Relaxed structures from a DFT study of these cases:
- (cyclopentadienyl)indium adsorbed on a full inhibitor layer of butanethiol (bound by BuSH → C4H9S* + ½ H2; 5.6 per nm²) on bare TiN(100)
- the reaction [C4H9S]* + InCp → C5H5* + [C4H9S]In (InCp = (cyclopentadienyl)indium) at a full inhibitor layer of butanethiol (bound by BuSH → C4H9S* + ½ H2; 5.6 per nm²) on bare TiN(100)
- (cyclopentadienyl)indium adsorbed on a full inhibitor layer of butanethiol (bound by BuSH → C4H9S* + ½ H2; 5.6 per nm²), less one molecule per cell, on bare TiN(100)
- the reaction [C4H9S]* + InCp → C5H5* + [C4H9S]In (InCp = (cyclopentadienyl)indium) at a full inhibitor layer of butanethiol (bound by BuSH → C4H9S* + ½ H2; 5.6 per nm²), less one molecule per cell, on bare TiN(100)

They can include metastable forms and reference structures, such as a clean host or a free molecule. Learned potentials proposed many of the starting structures, and made any amorphous part.

A slab (C41H86InN80S9Ti80), relaxed in r2SCAN+rVV10 with the first 80 atoms held:
297
Lattice="13.3585 0 0 0 13.3585 0 0 0 30" pbc="T T F"
N 0 0 6
N 6.679 0 6
Ti 4.676 0.668 6
Ti 11.355 0.668 6
N 2.672 1.336 6
N 9.351 1.336 6
Ti 0.668 2.004 6
Ti 7.347 2.004 6
N 5.343 2.672 6
N 12.023 2.672 6
Ti 3.34 3.34 6
Ti 10.019 3.34 6
N 1.336 4.008 6
N 8.015 4.008 6
Ti 6.011 4.676 6
Ti 12.691 4.676 6
N 4.008 5.343 6
N 10.687 5.343 6
Ti 2.004 6.011 6
Ti 8.683 6.011 6
N 0 6.679 6
N 6.679 6.679 6
Ti 4.676 7.347 6
Ti 11.355 7.347 6
N 2.672 8.015 6
N 9.351 8.015 6
Ti 0.668 8.683 6
Ti 7.347 8.683 6
N 5.343 9.351 6
N 12.023 9.351 6
Ti 3.34 10.019 6
Ti 10.019 10.019 6
N 1.336 10.687 6
N 8.015 10.687 6
Ti 6.011 11.355 6
Ti 12.691 11.355 6
N 4.008 12.023 6
N 10.687 12.023 6
Ti 2.004 12.691 6
Ti 8.683 12.691 6
Ti 0 0 8.112
Ti 6.679 0 8.112
N 4.676 0.668 8.112
N 11.355 0.668 8.112
Ti 2.672 1.336 8.112
Ti 9.351 1.336 8.112
N 0.668 2.004 8.112
N 7.347 2.004 8.112
Ti 5.343 2.672 8.112
Ti 12.023 2.672 8.112
N 3.34 3.34 8.112
N 10.019 3.34 8.112
Ti 1.336 4.008 8.112
Ti 8.015 4.008 8.112
N 6.011 4.676 8.112
N 12.691 4.676 8.112
Ti 4.008 5.343 8.112
Ti 10.687 5.343 8.112
N 2.004 6.011 8.112
N 8.683 6.011 8.112
Ti 0 6.679 8.112
Ti 6.679 6.679 8.112
N 4.676 7.347 8.112
N 11.355 7.347 8.112
Ti 2.672 8.015 8.112
Ti 9.351 8.015 8.112
N 0.668 8.683 8.112
N 7.347 8.683 8.112
Ti 5.343 9.351 8.112
Ti 12.023 9.351 8.112
N 3.34 10.019 8.112
N 10.019 10.019 8.112
Ti 1.336 10.687 8.112
Ti 8.015 10.687 8.112
N 6.011 11.355 8.112
N 12.691 11.355 8.112
Ti 4.008 12.023 8.112
Ti 10.687 12.023 8.112
N 2.004 12.691 8.112
N 8.683 12.691 8.112
Ti 4.695 0.656 10.212
Ti 11.373 0.672 10.218
N 2.678 1.336 10.234
Ti 0.652 1.997 10.208
Ti 7.363 2.022 10.24
Ti 10.023 3.321 10.245
Ti 5.996 4.662 10.243
Ti 12.7 4.685 10.221
N 10.681 5.347 10.239
Ti 1.981 6.004 10.239
Ti 8.664 6.025 10.209
Ti 4.682 7.334 10.239
Ti 11.338 7.373 10.22
Ti 0.678 8.689 10.222
Ti 7.329 8.678 10.235
Ti 3.332 10 10.23
Ti 10.024 10.034 10.22
Ti 12.676 11.345 10.23
Ti 6.027 11.357 10.222
Ti 2.018 12.666 10.202
Ti 8.675 12.7 10.244
N 6.686 0.012 10.268
N 9.361 1.332 10.278
N 5.342 2.666 10.273
N 12.026 2.68 10.26
Ti 3.339 3.361 10.255
N 1.329 4.001 10.274
N 8.016 4.015 10.276
N 3.993 5.345 10.281
N 6.672 6.669 10.273
N 13.344 6.692 10.265
N 2.673 7.998 10.273
N 9.338 8.032 10.261
N 5.336 9.352 10.269
N 12.025 9.351 10.264
N 1.331 10.685 10.263
N 8.02 10.684 10.269
N 4.019 12.004 10.256
N 10.683 12.036 10.269
N 0.011 13.342 10.261
N 4.623 0.62 12.246
N 11.444 0.694 12.248
Ti 2.692 1.334 12.213
N 0.713 1.935 12.241
Ti 10.679 5.349 12.221
N 8.726 6.056 12.237
N 2.079 12.698 12.221
N 7.42 2.039 12.298
N 5.941 4.641 12.31
N 12.651 4.744 12.287
N 1.907 5.98 12.295
N 11.277 7.341 12.28
N 4.725 7.371 12.276
N 0.718 8.71 12.261
N 7.278 8.653 12.295
N 3.273 9.979 12.291
N 10.075 10.058 12.253
N 12.63 11.329 12.297
N 6.072 11.386 12.255
N 8.62 12.668 12.298
Ti 6.667 0.04 12.369
Ti 9.389 1.335 12.389
Ti 5.347 2.665 12.387
Ti 12.061 2.666 12.375
N 3.325 3.327 12.443
N 10.037 3.347 12.421
Ti 1.275 3.999 12.366
Ti 8.024 4.024 12.391
Ti 3.972 5.334 12.401
Ti 6.693 6.646 12.378
Ti 13.324 6.724 12.366
Ti 2.684 7.981 12.371
Ti 9.328 8.06 12.367
Ti 12.031 9.339 12.375
Ti 5.336 9.366 12.377
Ti 1.331 10.706 12.369
Ti 8.025 10.681 12.373
Ti 4.031 11.979 12.355
Ti 10.683 12.055 12.378
Ti 0.035 13.318 12.366
S 10.283 0.124 14.503
S 6.055 1.465 14.532
S 13.313 2.997 14.53
S 7.679 5.42 14.537
S 3.578 6.69 14.534
S 12.921 8.172 14.545
S 8.925 9.496 14.513
S 4.922 10.778 14.512
S 0.977 12.169 14.486
H 3.903 0.402 14.721
H 12.044 4.992 14.932
H 1.369 5.911 15.123
H 2.747 9.93 15.139
H 8.074 12.712 15.113
H 10.391 3.217 15.225
H 5.535 4.568 15.223
H 10.72 7.434 15.247
H 6.748 8.691 15.185
H 12.15 11.458 15.222
C 4.58 0.902 15.428
H 3.56 2.799 15.439
C 12.308 4.121 15.545
C 6.485 4.749 15.737
C 2.318 6.009 15.662
C 7.702 8.854 15.697
C 3.695 10.09 15.665
C 13.114 11.623 15.715
C 9.002 12.918 15.657
C 11.678 7.603 15.753
H 2.643 5.006 15.952
H 8.065 7.877 16.026
H 4.064 9.106 15.967
H 4.901 0.127 16.129
H 1.949 1.028 16.13
C 11.056 3.425 16.07
H 6.864 3.778 16.066
H 12.026 6.645 16.14
H 0.096 10.658 16.096
H 9.343 11.971 16.082
C 3.85 2.02 16.158
H 8.417 1.529 16.266
H 12.648 0.243 16.404
H 12.941 4.473 16.363
H 11.341 2.447 16.473
H 11.095 9.522 16.536
H 7.098 10.744 16.521
H 3.017 11.924 16.549
H 5.911 6.649 16.555
H 1.786 7.882 16.551
C 8.774 0.606 16.736
H 10.115 5.235 16.78
C 12.993 12.652 16.829
C 2.609 1.492 16.87
H 4.526 2.494 16.878
H 1.522 3.351 16.939
C 6.287 5.687 16.917
C 2.162 6.909 16.881
C 11.517 8.582 16.907
C 7.53 9.802 16.876
C 3.498 10.995 16.872
C 10.305 4.218 17.139
H 9.728 0.846 17.219
H 9.317 3.761 17.271
H 3.151 7.086 17.319
H 12.508 8.817 17.314
H 8.516 10.043 17.292
H 4.477 11.271 17.282
H 0.627 12.844 17.25
H 6.854 13.18 17.303
H 7.257 5.881 17.393
H 4.343 4.955 17.475
H 0.238 6.198 17.522
H 1.689 10.052 17.55
H 11.062 12.007 17.527
H 2.909 0.699 17.565
C 1.852 2.57 17.626
H 9.646 7.789 17.62
H 5.666 8.979 17.563
C 7.777 0.152 17.794
C 5.318 5.115 17.947
C 1.238 6.333 17.949
C 12.056 12.205 17.943
C 10.642 8.014 18.019
C 6.655 9.212 17.975
C 2.665 10.332 17.962
H 0.962 2.163 18.114
H 1.587 5.336 18.238
H 6.976 2.1 18.287
H 5.665 4.123 18.257
H 11.06 7.057 18.35
H 7.079 8.256 18.3
H 3.145 9.393 18.264
H 8.176 12.634 18.317
H 2.476 3.025 18.4
H 12.016 4.7 18.41
H 12.409 11.251 18.354
C 11.024 4.247 18.482
H 11.602 0.838 18.663
C 7.463 1.259 18.79
H 11.159 3.233 18.869
H 4.821 7.006 18.891
H 0.762 8.211 18.933
H 10.123 9.925 18.914
H 6.083 11.1 18.884
H 1.986 12.161 18.898
C 11.957 13.24 19.055
H 10.458 4.813 19.226
C 5.157 6.004 19.172
C 1.14 7.217 19.186
C 10.524 8.953 19.213
C 6.51 10.137 19.176
C 2.471 11.224 19.179
H 8.377 1.637 19.257
H 12.935 0.061 19.509
H 6.8 0.915 19.587
H 7.482 10.337 19.634
H 3.43 11.474 19.641
H 4.386 0.479 19.726
H 6.106 6.118 19.705
H 2.12 7.347 19.651
H 11.502 9.129 19.667
H 11.271 12.925 19.845
H 4.426 5.589 19.867
H 0.469 6.783 19.931
H 5.863 9.701 19.941
H 1.852 10.739 19.938
H 9.867 8.542 19.982
C 3.842 1.243 20.262
H 5.268 2.957 20.273
C 4.304 2.552 20.545
H 1.895 0.251 20.703
C 2.526 1.124 20.773
C 3.273 3.241 21.23
C 2.174 2.359 21.368
H 3.31 4.264 21.573
H 1.225 2.594 21.827
In 4.081 1.353 22.854

A slab (C41H86InN80S9Ti80), relaxed in r2SCAN+rVV10 with the first 80 atoms held:
297
Lattice="13.3585 0 0 0 13.3585 0 0 0 30" pbc="T T F"
N 0 0 6
N 6.679 0 6
Ti 4.676 0.668 6
Ti 11.355 0.668 6
N 2.672 1.336 6
N 9.351 1.336 6
Ti 0.668 2.004 6
Ti 7.347 2.004 6
N 5.343 2.672 6
N 12.023 2.672 6
Ti 3.34 3.34 6
Ti 10.019 3.34 6
N 1.336 4.008 6
N 8.015 4.008 6
Ti 6.011 4.676 6
Ti 12.691 4.676 6
N 4.008 5.343 6
N 10.687 5.343 6
Ti 2.004 6.011 6
Ti 8.683 6.011 6
N 0 6.679 6
N 6.679 6.679 6
Ti 4.676 7.347 6
Ti 11.355 7.347 6
N 2.672 8.015 6
N 9.351 8.015 6
Ti 0.668 8.683 6
Ti 7.347 8.683 6
N 5.343 9.351 6
N 12.023 9.351 6
Ti 3.34 10.019 6
Ti 10.019 10.019 6
N 1.336 10.687 6
N 8.015 10.687 6
Ti 6.011 11.355 6
Ti 12.691 11.355 6
N 4.008 12.023 6
N 10.687 12.023 6
Ti 2.004 12.691 6
Ti 8.683 12.691 6
Ti 0 0 8.112
Ti 6.679 0 8.112
N 4.676 0.668 8.112
N 11.355 0.668 8.112
Ti 2.672 1.336 8.112
Ti 9.351 1.336 8.112
N 0.668 2.004 8.112
N 7.347 2.004 8.112
Ti 5.343 2.672 8.112
Ti 12.023 2.672 8.112
N 3.34 3.34 8.112
N 10.019 3.34 8.112
Ti 1.336 4.008 8.112
Ti 8.015 4.008 8.112
N 6.011 4.676 8.112
N 12.691 4.676 8.112
Ti 4.008 5.343 8.112
Ti 10.687 5.343 8.112
N 2.004 6.011 8.112
N 8.683 6.011 8.112
Ti 0 6.679 8.112
Ti 6.679 6.679 8.112
N 4.676 7.347 8.112
N 11.355 7.347 8.112
Ti 2.672 8.015 8.112
Ti 9.351 8.015 8.112
N 0.668 8.683 8.112
N 7.347 8.683 8.112
Ti 5.343 9.351 8.112
Ti 12.023 9.351 8.112
N 3.34 10.019 8.112
N 10.019 10.019 8.112
Ti 1.336 10.687 8.112
Ti 8.015 10.687 8.112
N 6.011 11.355 8.112
N 12.691 11.355 8.112
Ti 4.008 12.023 8.112
Ti 10.687 12.023 8.112
N 2.004 12.691 8.112
N 8.683 12.691 8.112
Ti 4.695 0.656 10.213
Ti 11.373 0.671 10.22
N 2.677 1.336 10.234
Ti 0.652 1.998 10.209
Ti 7.362 2.022 10.243
Ti 10.023 3.322 10.247
Ti 5.997 4.661 10.245
Ti 12.7 4.685 10.223
N 10.681 5.347 10.24
Ti 1.982 6.005 10.24
Ti 8.665 6.025 10.211
Ti 4.681 7.335 10.241
Ti 11.338 7.373 10.221
Ti 0.677 8.689 10.225
Ti 7.33 8.679 10.236
Ti 3.332 10.001 10.232
Ti 10.023 10.034 10.223
Ti 12.677 11.345 10.231
Ti 6.027 11.357 10.224
Ti 2.018 12.666 10.203
Ti 8.675 12.7 10.245
N 6.686 0.012 10.268
N 9.361 1.332 10.279
N 5.342 2.667 10.273
N 12.025 2.68 10.262
Ti 3.339 3.361 10.256
N 1.329 4.001 10.274
N 8.016 4.015 10.277
N 3.994 5.345 10.281
N 6.671 6.669 10.272
N 13.344 6.691 10.265
N 2.673 7.999 10.273
N 9.338 8.032 10.262
N 5.336 9.352 10.269
N 12.024 9.351 10.265
N 1.331 10.685 10.263
N 8.019 10.685 10.269
N 4.019 12.005 10.257
N 10.683 12.036 10.269
N 0.011 13.342 10.261
N 4.623 0.62 12.246
Ti 2.691 1.334 12.213
N 0.712 1.936 12.241
Ti 10.679 5.348 12.222
N 8.726 6.056 12.239
N 2.079 12.699 12.224
N 11.444 0.694 12.251
N 7.42 2.039 12.3
N 5.941 4.641 12.31
N 12.652 4.744 12.289
N 1.908 5.981 12.295
N 11.278 7.341 12.28
N 4.725 7.371 12.278
N 0.718 8.709 12.265
N 7.278 8.653 12.296
N 3.274 9.98 12.292
N 10.075 10.058 12.256
N 12.63 11.329 12.297
N 6.072 11.386 12.258
N 8.62 12.668 12.298
Ti 6.668 0.04 12.369
Ti 9.389 1.336 12.389
Ti 5.347 2.664 12.385
Ti 12.062 2.667 12.376
N 3.324 3.327 12.444
N 10.037 3.347 12.422
Ti 1.276 3.999 12.365
Ti 8.022 4.025 12.391
Ti 3.972 5.334 12.4
Ti 6.692 6.647 12.376
Ti 13.325 6.723 12.366
Ti 2.684 7.981 12.37
Ti 9.328 8.06 12.368
Ti 12.032 9.339 12.375
Ti 5.337 9.367 12.377
Ti 1.331 10.706 12.369
Ti 8.025 10.681 12.374
Ti 4.032 11.979 12.355
Ti 10.682 12.055 12.378
Ti 0.035 13.318 12.367
S 10.277 0.122 14.505
S 6.054 1.465 14.533
S 13.314 2.993 14.533
S 7.674 5.42 14.537
S 3.579 6.686 14.538
S 8.926 9.493 14.515
S 4.925 10.779 14.516
S 0.975 12.168 14.489
S 12.92 8.17 14.55
H 3.9 0.402 14.723
H 12.05 4.988 14.943
H 1.368 5.912 15.13
H 2.751 9.93 15.145
H 8.066 12.712 15.116
H 10.401 3.202 15.223
H 5.528 4.575 15.229
H 6.748 8.689 15.191
H 12.145 11.462 15.225
H 10.715 7.444 15.254
C 4.579 0.9 15.43
H 3.547 2.791 15.447
C 12.311 4.114 15.553
C 6.481 4.747 15.738
C 2.32 6.003 15.666
C 7.704 8.849 15.701
C 3.7 10.088 15.67
C 13.111 11.622 15.717
C 8.995 12.917 15.66
C 11.676 7.603 15.757
H 2.64 4.997 15.951
H 8.066 7.87 16.025
H 4.068 9.105 15.971
H 4.902 0.124 16.128
C 11.059 3.414 16.071
H 6.857 3.772 16.06
H 12.016 6.64 16.14
H 0.09 10.654 16.095
H 9.335 11.969 16.085
H 1.963 0.999 16.165
C 3.851 2.016 16.165
H 8.419 1.53 16.269
H 12.654 0.242 16.412
H 12.944 4.462 16.374
H 11.344 2.438 16.479
H 7.109 10.737 16.534
H 5.92 6.644 16.57
H 1.812 7.879 16.563
H 11.111 9.522 16.55
H 3.03 11.925 16.554
C 8.769 0.605 16.739
H 10.098 5.221 16.767
C 12.993 12.648 16.835
C 2.623 1.481 16.894
H 4.533 2.497 16.875
H 1.507 3.324 16.945
C 6.296 5.679 16.924
C 2.17 6.898 16.89
C 11.525 8.577 16.917
C 7.537 9.792 16.884
C 3.503 10.993 16.878
C 10.294 4.206 17.132
H 9.723 0.838 17.226
H 9.309 3.742 17.259
H 3.159 7.056 17.336
H 12.518 8.801 17.325
H 8.523 10.027 17.301
H 4.483 11.261 17.293
H 0.628 12.832 17.258
H 6.837 13.202 17.299
H 7.27 5.868 17.393
H 4.352 4.953 17.497
H 0.227 6.228 17.513
H 1.682 10.065 17.545
H 11.058 12.009 17.527
H 2.939 0.702 17.597
C 1.857 2.559 17.641
H 9.646 7.798 17.625
H 5.668 8.976 17.566
C 7.765 0.156 17.793
C 1.227 6.331 17.946
C 12.052 12.203 17.947
C 5.334 5.106 17.96
C 10.644 8.012 18.026
C 6.658 9.2 17.98
C 2.66 10.333 17.962
H 0.979 2.147 18.147
H 1.55 5.321 18.222
H 7.004 2.116 18.303
H 5.679 4.111 18.262
H 7.076 8.239 18.298
H 3.129 9.389 18.262
H 8.152 12.628 18.308
H 2.483 3.036 18.401
H 11.982 4.726 18.418
H 11.053 7.05 18.353
H 12.4 11.248 18.357
C 11.001 4.247 18.482
H 11.6 0.837 18.667
C 7.47 1.26 18.8
H 11.159 3.235 18.865
H 4.846 6.993 18.918
H 10.14 9.923 18.93
H 6.099 11.086 18.902
H 2 12.168 18.904
H 0.799 8.206 18.957
C 11.952 13.237 19.06
H 10.416 4.796 19.223
C 5.191 5.992 19.19
C 1.147 7.198 19.196
C 10.533 8.947 19.224
C 6.518 10.118 19.187
C 2.471 11.222 19.182
H 8.391 1.613 19.273
H 12.93 0.056 19.517
H 6.797 0.922 19.591
H 7.491 10.306 19.649
H 3.433 11.457 19.648
H 6.148 6.106 19.706
H 2.129 7.292 19.669
H 11.513 9.113 19.68
H 4.391 0.477 19.806
H 11.263 12.923 19.847
H 4.473 5.572 19.897
H 0.461 6.772 19.931
H 5.866 9.681 19.948
H 1.844 10.743 19.937
H 9.873 8.537 19.992
C 3.828 1.245 20.316
H 5.223 2.984 20.295
C 4.264 2.569 20.568
H 1.895 0.23 20.762
C 2.509 1.117 20.815
C 3.212 3.258 21.223
C 2.128 2.36 21.374
H 3.226 4.291 21.537
H 1.17 2.59 21.816
In 4.036 1.435 22.907

A slab (C41H86InN80S9Ti80), relaxed in r2SCAN+rVV10 with the first 80 atoms held:
297
Lattice="13.3585 0 0 0 13.3585 0 0 0 30" pbc="T T F"
N 0 0 6
N 6.679 0 6
Ti 4.676 0.668 6
Ti 11.355 0.668 6
N 2.672 1.336 6
N 9.351 1.336 6
Ti 0.668 2.004 6
Ti 7.347 2.004 6
N 5.343 2.672 6
N 12.023 2.672 6
Ti 3.34 3.34 6
Ti 10.019 3.34 6
N 1.336 4.008 6
N 8.015 4.008 6
Ti 6.011 4.676 6
Ti 12.691 4.676 6
N 4.008 5.343 6
N 10.687 5.343 6
Ti 2.004 6.011 6
Ti 8.683 6.011 6
N 0 6.679 6
N 6.679 6.679 6
Ti 4.676 7.347 6
Ti 11.355 7.347 6
N 2.672 8.015 6
N 9.351 8.015 6
Ti 0.668 8.683 6
Ti 7.347 8.683 6
N 5.343 9.351 6
N 12.023 9.351 6
Ti 3.34 10.019 6
Ti 10.019 10.019 6
N 1.336 10.687 6
N 8.015 10.687 6
Ti 6.011 11.355 6
Ti 12.691 11.355 6
N 4.008 12.023 6
N 10.687 12.023 6
Ti 2.004 12.691 6
Ti 8.683 12.691 6
Ti 0 0 8.112
Ti 6.679 0 8.112
N 4.676 0.668 8.112
N 11.355 0.668 8.112
Ti 2.672 1.336 8.112
Ti 9.351 1.336 8.112
N 0.668 2.004 8.112
N 7.347 2.004 8.112
Ti 5.343 2.672 8.112
Ti 12.023 2.672 8.112
N 3.34 3.34 8.112
N 10.019 3.34 8.112
Ti 1.336 4.008 8.112
Ti 8.015 4.008 8.112
N 6.011 4.676 8.112
N 12.691 4.676 8.112
Ti 4.008 5.343 8.112
Ti 10.687 5.343 8.112
N 2.004 6.011 8.112
N 8.683 6.011 8.112
Ti 0 6.679 8.112
Ti 6.679 6.679 8.112
N 4.676 7.347 8.112
N 11.355 7.347 8.112
Ti 2.672 8.015 8.112
Ti 9.351 8.015 8.112
N 0.668 8.683 8.112
N 7.347 8.683 8.112
Ti 5.343 9.351 8.112
Ti 12.023 9.351 8.112
N 3.34 10.019 8.112
N 10.019 10.019 8.112
Ti 1.336 10.687 8.112
Ti 8.015 10.687 8.112
N 6.011 11.355 8.112
N 12.691 11.355 8.112
Ti 4.008 12.023 8.112
Ti 10.687 12.023 8.112
N 2.004 12.691 8.112
N 8.683 12.691 8.112
Ti 11.36 0.675 10.224
Ti 0.653 2.001 10.229
N 5.34 2.667 10.232
Ti 3.349 3.347 10.236
Ti 10.022 3.327 10.223
N 1.325 4.006 10.245
Ti 5.997 4.659 10.218
Ti 12.663 4.66 10.246
Ti 1.978 6.017 10.221
Ti 8.681 6.002 10.209
N 6.674 6.68 10.237
Ti 4.666 7.361 10.208
Ti 11.348 7.352 10.226
Ti 0.685 8.7 10.229
Ti 7.344 8.706 10.216
Ti 3.335 10.012 10.227
Ti 10.037 10.025 10.216
Ti 12.682 11.339 10.224
Ti 6.027 11.367 10.231
N 10.694 12.025 10.25
Ti 2.02 12.671 10.229
N 6.694 0.005 10.275
Ti 4.696 0.666 10.271
N 2.677 1.334 10.264
N 9.346 1.327 10.258
Ti 7.338 2.015 10.253
N 12.02 2.667 10.257
N 8.009 4.006 10.263
N 10.677 5.341 10.251
N 3.994 5.354 10.264
N 13.342 6.68 10.269
N 2.669 8.007 10.266
N 9.343 8.018 10.253
N 12.031 9.339 10.283
N 5.341 9.361 10.253
N 1.34 10.688 10.252
N 8.026 10.685 10.278
N 4.021 12.02 10.283
Ti 8.695 12.671 10.255
N 0.008 13.349 10.254
Ti 1.312 3.999 12.24
Ti 6.67 6.674 12.225
N 4.724 7.385 12.24
N 10.069 10.022 12.227
N 11.36 0.663 12.282
Ti 2.69 1.339 12.304
Ti 9.36 1.338 12.275
N 0.672 1.993 12.33
Ti 5.324 2.733 12.291
N 10.011 3.326 12.264
N 5.989 4.699 12.327
Ti 10.647 5.319 12.271
N 1.92 5.987 12.275
N 8.671 6.051 12.27
N 11.269 7.321 12.279
N 0.728 8.708 12.266
N 7.278 8.662 12.256
N 3.313 9.983 12.27
N 12.706 11.333 12.27
N 6.071 11.374 12.267
N 2.037 12.703 12.288
Ti 0.007 13.345 12.261
Ti 6.69 0 12.42
N 4.678 0.656 12.383
N 7.358 2.033 12.36
N 3.313 3.369 12.35
Ti 8.005 4.01 12.438
N 12.666 4.667 12.418
Ti 3.978 5.364 12.372
Ti 13.332 6.688 12.373
Ti 2.695 7.984 12.364
Ti 9.347 8.019 12.368
Ti 12.043 9.326 12.404
Ti 5.347 9.371 12.404
Ti 8.048 10.645 12.375
Ti 4.022 11.984 12.357
N 8.727 12.664 12.372
Ti 12.015 2.645 12.503
Ti 1.343 10.677 12.475
Ti 10.707 12.015 12.49
H 1.697 0.808 14.427
S 3.645 6.686 14.5
S 12.984 7.993 14.51
S 8.983 9.197 14.519
S 5.186 10.509 14.596
S 8.509 4.826 14.678
S 1.509 11.453 14.711
S 11.349 11.864 14.739
S 11.715 2.167 14.815
S 7.086 0.532 14.897
C 2.335 1.317 15.141
In 5.037 2.287 15.058
H 1.449 5.937 15.143
H 6.847 8.239 15.132
H 12.816 4.262 15.238
H 10.817 7.134 15.164
H 1.338 3.283 15.37
H 9.154 12.562 15.401
C 2.423 5.985 15.646
C 7.832 8.303 15.61
H 3.243 9.491 15.573
C 2.071 2.573 15.724
H 11.124 4.318 15.708
H 8.214 7.283 15.714
C 11.785 7.256 15.66
C 12.03 3.705 15.756
H 3.656 13.007 15.754
C 3.321 0.661 15.913
H 7.43 3.059 15.911
H 2.749 4.972 15.87
H 12.156 6.26 15.911
C 4.263 9.659 15.922
C 9.986 12.083 15.917
H 13.118 10.407 15.965
C 8.265 3.731 16.115
H 4.721 8.678 16.057
H 9.147 3.095 16.235
C 0.776 10.717 16.201
H 9.672 11.069 16.177
H 5.652 12.572 16.297
H 7.31 12.021 16.401
C 6.68 12.912 16.384
H 1.344 9.827 16.479
H 2.033 7.835 16.65
H 11.172 9.045 16.684
C 2.892 2.72 16.844
H 7.23 9.954 16.842
C 2.333 6.817 16.915
C 11.652 8.089 16.927
H 0.26 12.656 16.942
C 3.682 1.538 16.973
C 7.741 8.994 16.964
H 10.011 0.53 17.076
H 7.136 5.226 17.149
H 3.798 11.421 17.063
H 13.149 2.613 17.241
C 12.428 3.436 17.204
C 4.288 10.454 17.219
C 10.372 12.861 17.176
C 7.997 4.577 17.348
H 12.65 8.33 17.311
H 8.753 9.227 17.317
C 0.783 11.763 17.305
H 11.459 12.936 17.271
H 3.33 6.889 17.365
H 6.382 1.374 17.477
H 2.932 3.564 17.516
H 8.85 5.246 17.508
H 0.353 6.235 17.478
H 5.324 10.675 17.489
H 1.809 12.086 17.513
C 6.868 0.405 17.632
H 12.956 4.32 17.576
H 9.85 7.158 17.634
H 6.032 7.884 17.67
H 7.925 0.638 17.776
H 4.317 1.296 17.811
H 10.745 2.248 17.824
C 1.35 6.249 17.929
C 10.861 7.356 18.004
C 7.037 8.151 18.02
C 11.263 3.158 18.14
H 10.539 3.975 18.054
H 1.602 5.205 18.143
H 7.575 7.207 18.137
H 2.587 9.486 18.108
H 11.318 6.373 18.179
H 8.744 11.943 18.242
C 3.611 9.744 18.387
H 12.457 10.97 18.378
C 9.789 12.21 18.428
H 6.781 3.253 18.529
C 7.743 3.767 18.614
H 4.118 8.794 18.584
C 0.13 11.273 18.59
H 10.305 11.259 18.601
H 8.5 2.98 18.706
H 5.258 12.786 18.663
H 0.642 10.372 18.95
C 6.277 13.118 18.882
H 0.993 8.069 19.056
H 6.837 12.21 19.131
C 1.303 7.037 19.231
H 10.326 9.104 19.169
C 10.796 8.129 19.314
H 6.436 9.811 19.279
H 13.042 13.261 19.311
C 6.96 8.858 19.366
H 9.369 0.678 19.514
H 3.113 11.554 19.469
C 11.707 3.028 19.59
H 12.43 2.217 19.71
H 2.285 7.066 19.71
H 11.798 8.305 19.713
C 3.585 10.586 19.655
C 0.151 12.342 19.673
C 9.884 13.084 19.668
H 6.986 5.416 19.806
H 7.961 9.068 19.751
H 5.619 1.566 19.889
H 12.188 3.949 19.932
C 7.75 4.635 19.865
H 0.598 6.594 19.938
H 10.921 13.317 19.911
H 8.718 5.129 19.987
H 4.592 10.78 20.03
H 1.176 12.593 19.956
C 6.253 0.696 20.083
H 10.221 7.592 20.071
H 6.435 8.257 20.111
H 7.252 1.068 20.321
H 10.864 2.824 20.254
H 3.023 10.091 20.45
H 9.436 12.6 20.539
H 12.982 12.024 20.574
H 7.558 4.047 20.764
H 5.862 0.194 20.97
